Simulation summary

According to HSE06, BaMgPH in P4/nmm has a calculated E_g of 2.25 eV.

According to HSE06, the (010) surface of CsCuAs in C2/m (6.2 Å film) has a calculated E_g of 0.39 eV.

At the LDA level, the (100) facet of Sc5GaTe4 in I4/m (9.1 Å thick layer) shows a calculated E_g of 0.00 eV.

At the HSE06 level, the (11-20) surface of HfAuN in R-3m (10.5 Å film) shows a calculated E_g of 0.61 eV.

At the r2SCAN+SOC level, the (110) facet of Ta8Au in I4/mmm (13.6 Å thick layer) shows a calculated E_g of 0.00 eV.

At the r2SCAN level, the (010) facet of ZrMoGe in Pnma (3.5 Å thick layer) shows a calculated E_g of 0.00 eV.

At the LDA level, the (100) facet of MgIrZn2 in I-4m2 (7.5 Å thick layer) shows a calculated E_g of 0.00 eV.

According to HSE06, YGeS in I4/mmm has a calculated E_g of 0.00 eV.